* InGa3BNP4 (#8): hybrid DFT (HSE06) energy of mixing from Ga4BNP4 and In4BNP4 in the Cm structure 16.24 meV/atom